Relaxed structures from a DFT study of BeO (P63mc); wurtzite structure, in tension along [0001]

They can include metastable forms, forms that only their symmetry keeps from distorting, and reference structures, such as a clean host or a free molecule. Many lattices were held, and may come from another functional.

The crystal (BeO), relaxed in r2SCAN with its tensile strain held at 1% and its other strains free:
{"group": "P6_3mc", "cell": {"a": 2.69, "c": 4.42}, "sites": [["Be", "2b", "1/3", "2/3", 0.9999], ["O", "2b", "1/3", "2/3", 0.3771]]}

The crystal (BeO), relaxed in r2SCAN with its tensile strain held at 2.5% and its other strains free:
{"group": "P6_3mc", "cell": {"a": 2.685, "c": 4.485}, "sites": [["Be", "2b", "1/3", "2/3", 0.0003], ["O", "2b", "1/3", "2/3", 0.3767]]}

The crystal (BeO), relaxed in r2SCAN with its tensile strain held at 5% and its other strains free:
{"group": "P6_3mc", "cell": {"a": 2.679, "c": 4.595}, "sites": [["Be", "2b", "1/3", "2/3", 0.0001], ["O", "2b", "1/3", "2/3", 0.3769]]}

The crystal (BeO), relaxed in r2SCAN with its tensile strain held at 7.5% and its other strains free:
{"group": "P6_3mc", "cell": {"a": 2.673, "c": 4.704}, "sites": [["Be", "2b", "1/3", "2/3", 0.9983], ["O", "2b", "1/3", "2/3", 0.3787]]}

The crystal (BeO), relaxed in r2SCAN with its tensile strain held at 12.5% and its other strains free:
{"group": "P6_3mc", "cell": {"a": 2.671, "c": 4.923}, "sites": [["Be", "2b", "1/3", "2/3", 0.9845], ["O", "2b", "1/3", "2/3", 0.3925]]}

The crystal (BeO), relaxed in r2SCAN with its tensile strain held at 8.75% and its other strains free:
{"group": "P6_3mc", "cell": {"a": 2.671, "c": 4.759}, "sites": [["Be", "2b", "1/3", "2/3", 0.9964], ["O", "2b", "1/3", "2/3", 0.3806]]}

The crystal (BeO), relaxed in r2SCAN with its tensile strain held at 11.25% and its other strains free:
{"group": "P6_3mc", "cell": {"a": 2.669, "c": 4.868}, "sites": [["Be", "2b", "1/3", "2/3", 0.9908], ["O", "2b", "1/3", "2/3", 0.3862]]}

The crystal (BeO), relaxed in r2SCAN with its tensile strain held at 10% and its other strains free:
{"group": "P6_3mc", "cell": {"a": 2.67, "c": 4.813}, "sites": [["Be", "2b", "1/3", "2/3", 0.994], ["O", "2b", "1/3", "2/3", 0.383]]}

The crystal (BeO), relaxed in PBEsol with its tensile strain held at 1% and its other strains free:
{"group": "P6_3mc", "cell": {"a": 2.692, "c": 4.423}, "sites": [["Be", "2b", "1/3", "2/3", 0.0002], ["O", "2b", "1/3", "2/3", 0.3768]]}

The crystal (BeO), relaxed in PBEsol with its tensile strain held at 2.5% and its other strains free:
{"group": "P6_3mc", "cell": {"a": 2.687, "c": 4.488}, "sites": [["Be", "2b", "1/3", "2/3", 0.0008], ["O", "2b", "1/3", "2/3", 0.3762]]}

The crystal (BeO), relaxed in PBEsol with its tensile strain held at 5% and its other strains free:
{"group": "P6_3mc", "cell": {"a": 2.679, "c": 4.598}, "sites": [["Be", "2b", "1/3", "2/3", 0.001], ["O", "2b", "1/3", "2/3", 0.376]]}

The crystal (BeO), relaxed in PBEsol with its tensile strain held at 7.5% and its other strains free:
{"group": "P6_3mc", "cell": {"a": 2.674, "c": 4.707}, "sites": [["Be", "2b", "1/3", "2/3", 0.0002], ["O", "2b", "1/3", "2/3", 0.3768]]}

The crystal (BeO), relaxed in PBEsol with its tensile strain held at 10% and its other strains free:
{"group": "P6_3mc", "cell": {"a": 2.67, "c": 4.817}, "sites": [["Be", "2b", "1/3", "2/3", 0.9976], ["O", "2b", "1/3", "2/3", 0.3794]]}

The crystal (BeO), relaxed in PBEsol with its tensile strain held at 12.5% and its other strains free:
{"group": "P6_3mc", "cell": {"a": 2.671, "c": 4.926}, "sites": [["Be", "2b", "1/3", "2/3", 0.9914], ["O", "2b", "1/3", "2/3", 0.3856]]}

The crystal (BeO), relaxed in PBEsol with its tensile strain held at 8.75% and its other strains free:
{"group": "P6_3mc", "cell": {"a": 2.672, "c": 4.762}, "sites": [["Be", "2b", "1/3", "2/3", 0.9988], ["O", "2b", "1/3", "2/3", 0.3782]]}

The crystal (BeO), relaxed in PBEsol with its tensile strain held at 10.92% and its other strains free:
{"group": "P6_3mc", "cell": {"a": 2.67, "c": 4.857}, "sites": [["Be", "2b", "1/3", "2/3", 0.9956], ["O", "2b", "1/3", "2/3", 0.3814]]}

The crystal (BeO), relaxed in RPBE with its tensile strain held at 1% and its other strains free:
{"group": "P6_3mc", "cell": {"a": 2.731, "c": 4.486}, "sites": [["Be", "2b", "1/3", "2/3", 0.9999], ["O", "2b", "1/3", "2/3", 0.3771]]}

The crystal (BeO), relaxed in RPBE with its tensile strain held at 2.5% and its other strains free:
{"group": "P6_3mc", "cell": {"a": 2.726, "c": 4.552}, "sites": [["Be", "2b", "1/3", "2/3", 0.0003], ["O", "2b", "1/3", "2/3", 0.3767]]}

The crystal (BeO), relaxed in RPBE with its tensile strain held at 5% and its other strains free:
{"group": "P6_3mc", "cell": {"a": 2.719, "c": 4.663}, "sites": [["Be", "2b", "1/3", "2/3", 0.9998], ["O", "2b", "1/3", "2/3", 0.3772]]}

The crystal (BeO), relaxed in RPBE with its tensile strain held at 7.5% and its other strains free:
{"group": "P6_3mc", "cell": {"a": 2.714, "c": 4.774}, "sites": [["Be", "2b", "1/3", "2/3", 0.9978], ["O", "2b", "1/3", "2/3", 0.3792]]}

The crystal (BeO), relaxed in RPBE with its tensile strain held at 10% and its other strains free:
{"group": "P6_3mc", "cell": {"a": 2.711, "c": 4.885}, "sites": [["Be", "2b", "1/3", "2/3", 0.9924], ["O", "2b", "1/3", "2/3", 0.3846]]}

The crystal (BeO), relaxed in RPBE with its tensile strain held at 8.75% and its other strains free:
{"group": "P6_3mc", "cell": {"a": 2.712, "c": 4.83}, "sites": [["Be", "2b", "1/3", "2/3", 0.9953], ["O", "2b", "1/3", "2/3", 0.3817]]}

The crystal (BeO), relaxed in RPBE with its tensile strain held at 12.5% and its other strains free:
{"group": "P6_3mc", "cell": {"a": 2.715, "c": 4.997}, "sites": [["Be", "2b", "1/3", "2/3", 0.9788], ["O", "2b", "1/3", "2/3", 0.3982]]}

The crystal (BeO), relaxed in RPBE with its tensile strain held at 9.35% and its other strains free:
{"group": "P6_3mc", "cell": {"a": 2.712, "c": 4.857}, "sites": [["Be", "2b", "1/3", "2/3", 0.994], ["O", "2b", "1/3", "2/3", 0.383]]}
